We ran HSE06 ΔSCF on a Zn atom (bonded to 3 O at 2.00 to 2.05 Å and 1 Zn at 2.78 Å; 1.7 Å from the defect's centre; 1.4 Å into the amorphous InGaZn4O7 from the interface) at an O vacancy (charge 0; 2.2 Å into the amorphous InGaZn4O7 from the interface) in a stack of bilayer of a-Al2O3 on top of a-InGaZn4O7 (remark: atoms' shifts narrowly missed their lab check; one small model of the interface) and found that its Zn 2p core-level shift relative to the same atom in the defect-free structure is 0.17 eV. When a Zn atom (bonded to 3 O at 1.89 to 2.01 Å and 1 N at 1.96 Å; bonded to the added N; 1.4 Å into the amorphous In3GaZn2O8 from the interface) at an O vacancy with added NH (charge 0; 0.1 Å into the amorphous In3GaZn2O8 from the interface) in a stack of bilayer of a-HfO2 on top of a-In3GaZn2O8 is calculated with HSE06 ΔSCF (remark: atoms' shifts narrowly missed their lab check; one small model of the interface; a lower structure may be missing), the Zn 2p BE shift (reference: mean peak position inside the amorphous In3GaZn2O8, defect absent) is -0.45 eV.